Calculations on a C atom occupying a N lattice site in beta-silicon nitride [P6$_3$/m] (charge 0, spin 1/2, on the N site with 3 Si at a mean 1.73 Å, about C3h symmetry) with r2SCAN on HSE06 geometries yield a combined contribution of all carbon atoms to the net spin magnetisation of 0.72 electrons, a combined contribution of all nitrogen atoms to the net spin magnetisation of 0.23 electrons and a combined contribution of all silicon atoms to the net spin magnetisation of 0.05 electrons. With ωB97M-V//ωB97X-D3(BJ), we obtain for gaseous NiH(dmap) (name: (1-dimethylamino-2-propoxo)hydridonickel) a Ni 3d contribution to the orbital occupied by the extra electron at the optimized anion geometry of 91 %, an O 2p contribution to the orbital occupied by the extra electron at the optimized anion geometry of 6 % and an rms radius of the added electron's orbital at the anion equilibrium geometry of 1.0 Å. Calculations on a C atom (in CH3; bonded to 3 H, and to 3 Co of the surface) of reacted AlMe2Cl (split into CH3Al (on Co), CH3 (on Co) and Cl (on Co)) on bare Co(0001) surface (coverage 1.19 per nm²) with r2SCAN ΔSCF on r2SCAN+rVV10 geometries (remark: its lab check passed, but had no case like this; other products may be lower) yield a C 1s core-level binding energy relative to E$_F$ (calibrated against one experimental peak) of 283.78 eV. Calculations on the gas-phase dissociation SnH3(NHtBu) → SnH3 + NHtBu with r2SCAN-D4//ωB97X-D3(BJ) (remark: not checked against measurements) yield a bond dissociation energy at 0 K of 2.62 eV. Calculations on Sn single atom on free-standing 1L 1H-MoS$_2$ with three S column vacancies about one ring with rev-vdW-DF2 on r2SCAN+rVV10 geometries (remark: not checked against measurements; leaving the opening costs more) yield a penetration barrier through the sheet from the landing site of 2.21 eV. Calculations on the reaction NbH(Cp)* → Nb(Cp)* + H* on Si-terminated NbSi2(10-12) with RPBE//rev-vdW-DF2 yield an E$_a$ from the adsorbed reactant of 0.51 eV. With LC-ωPBE-D3(BJ)/SMD//B3LYP-D4, we obtain for Ga–Sb bond cleavage in GaCl$_2$(H$_2$O)-SbH$_2$ (a cluster model of GaSb) by HBr in aqueous solution (3 further explicit waters, etchant at 1 mol/L, its parts already together, a path on which the metal first binds the new group) (remark: this method missed its lab check; includes the metal's uptake of water; the metal may hold too few waters) a Gibbs energy at 25 °C of transition state 1 (Ga–Br formation with Ga–O scission) with respect to the infinitely separated reactants of 35.5 kJ/mol, a Gibbs free energy at 25 °C of intermediate Int1 (after the metal binds a new ligand other than water, before bond cleavage) referenced to the infinitely separated reactants of -12.8 kJ/mol, a relative free energy of the second transition structure (H transfer) at 25 °C, with the sum of the isolated reactants set to zero of 47.7 kJ/mol, a ΔG of the second intermediate vs. separated reactants (bond intact, new ligand other than H2O on the metal, 25 °C) of 16.6 kJ/mol, a G(TS3, Ga-Sb breaking) − ΣG(isolated reactants) at 25 °C of 41.1 kJ/mol and a product-complex free energy at 25 °C, referenced to the free reactants of -19.2 kJ/mol. Calculations on Ti_5 cluster on the clean GaN(10$\bar{1}$0) surface (lowest form found, unreacted with the surface) with rev-vdW-DF2 (remark: the same calculation in r2SCAN+rVV10 missed its lab check; rests on an intact structure that is metastable against reacting with the surface; the flat form isn't level) yield an island binding energy per atom with respect to well-separated adatoms (> 0 if bound) of -0.08 eV, an adatom detachment energy (one atom, final state an isolated adatom) of -0.39 eV, an energy per atom relative to the bulk metal of 0.61 eV and an average binding energy per atom of the supported cluster, free-atom reference (positive = bound) of 4.78 eV.